Computed values

According to HSE06 at r²SCAN's lattice, gallium-site scandium adjacent to a hydrogen interstitial (Sc(Ga)–H(i)) in GaN (gallium(III) nitride) (charge -1, Cs symmetry, local vibrational mode: the highest of 4, mainly a stretch of Sc-H) has a harm. freq. of 1655 cm-1. According to r²SCAN + a Boltzmann size-effect model, hexagonal IrLi (P-6m2, hexagonal) ((10-11) single crystal, transport along [-12-10], fully diffuse surface scattering (p = 0)) (remark: not checked against measurements; its bulk resistivity comes from a calculation that missed its lab check) has an electrical resistivity at T = 295 K for a square cross-section interconnect line with 5 nm width of 11.7 μΩ·cm, an electrical resistivity at T = 295 K for a square cross-section interconnect line with 10 nm width of 9.39 μΩ·cm and an electrical resistivity at T = 295 K for a square cross-section interconnect line with 20 nm width of 7.98 μΩ·cm. At the LAK on r²SCAN geometries level, a Ga atom (neighbours O at 1.83, 1.83, 1.84 and 1.85 Å; nearest metal In at 3.04 Å; 4.77 Å from the defect) at an O vacancy (charge +1; the missing O was bonded to 1 Ga and 2 Zn; nearest metals Ga at 1.6 Å, Zn at 1.9 Å, Ga at 3.0 Å, Zn at 3.2 Å and Ga at 3.7 Å) in low-density a-InGaZnO4 model with ρ = 5.53 g·cm⁻³ (remark: not checked against measurements; a learned potential made the glass; the isotropic part lacks core polarization; this form is never the stable one in HSE06) shows a ⁶⁹Ga isotropic HFC constant of 22.2 MHz, a ⁶⁹Ga hyperfine tensor principal component with the smallest absolute value of 20.5 MHz, an intermediate-magnitude principal value of the ⁶⁹Ga hyperfine tensor of 20.6 MHz and a largest-magnitude ⁶⁹Ga A-tensor principal component of 25.5 MHz. At the r²SCAN+rVV10 level, antipolar orthorhombic (Pbca) HfO2 with Y on 12.5% of the cation sites and Nb on 12.5% of the cation sites (stress-free, one quasi-random Hf24Y4Nb4O64 cell) shows a volume per cation of 33.27 Å³.